Simulation summary

* intermetallic Y3PtAu2In3 [P-62m]: r2SCAN energy of formation -0.96 eV/atom
* MgCo6Ge6 (magnesium cobalt germanide) [Immm]: r2SCAN states at the Fermi level per eV per atom of its element (Co 3d) 0.44, states at the Fermi level per eV per atom of its element (Ge 4s) 0.014, states at the Fermi level per eV per atom of its element (Ge 4p) 0.14
* BiICl4 [C2/c]: r²SCAN shifted to the HSE06 gap + SOC refractive index at 589 nm (at 38° from c) 2.15, refractive index at 589 nm (along b) 2.16, refractive index at 589 nm (at 41° from a) 2.61
* Rb2Cr2TiSe6 [C2/m]: r²SCAN+rVV10 site moments (Cr) 2.91 μB, site moments (Ti) 0.09 μB
* C8H12CaN2O8 [P2_1/c]: r²SCAN+rVV10 calculated least direct gap 4.91 eV
* C9H7NOS2 [P2_1/c]: r²SCAN+rVV10 energy of formation -0.08 eV/atom
* MoZn [P21/m]: r2SCAN states at the Fermi level 0.40 per eV per atom
* TiGeTe3 [Pnma]: r²SCAN+rVV10 states at the Fermi level 0.082 per eV per atom
* MnBr2 [P-3m1]: r²SCAN+U+rVV10 mean field temperature 13 K, Curie Weiss temperature 5.5 K; vs lab value: Curie-Weiss temperature = -2 K (fit 70-180 K)
* intermetallic FeRh2Zn [Fm-3m]: r2SCAN nearest neighbours (Fe–Rh) 2.58 Å, nearest neighbours (Rh–Zn) 2.58 Å
* MgRhAgIn [F-43m]: r2SCAN electrons per atom (filled shells, In 5p) 2.7, band centre from the Fermi level (filled shells, In 5p) -3.35 eV
* intermetallic MnPd4Al3 [R-3m]: r2SCAN elastic constant (C11) 255 GPa, elastic constant (C12) 126 GPa, elastic constant (C13) 103 GPa, elastic constant (C33) 274 GPa, elastic constant (C44) 46.6 GPa, elastic constant (C14) -29.9 GPa
* Hf6Sn2As (hafnium tin arsenide) [P-62m], 119Sn Mössbauer spectroscopy: r2SCAN isomer shift against CaSnO3 or SnO2 (Sn) 1.60 mm/s, quadrupole splitting (Sn) -0.67 mm/s, field gradient Vzz (Sn) 8.10 ×10²¹ V/m², field gradient's asymmetry (Sn) 0.00
* Ca2Cu3Ga4 [Fmmm]: r2SCAN absorption of a small sphere in water (400 to 700 nm) 18 μm²/μm³, absorption of a small sphere in water (700 to 1350 nm) 3.2 μm²/μm³
* BaSn4Sb2 (barium tin antimonide) [R-3m]: r²SCAN+rVV10 absorption of a small sphere in water (400 to 700 nm) 10 μm²/μm³, absorption of a small sphere in water (700 to 1350 nm) 3.0 μm²/μm³
* Rb(O2)4 [C2/m]: r²SCAN+rVV10 calculated band gap 0.00 eV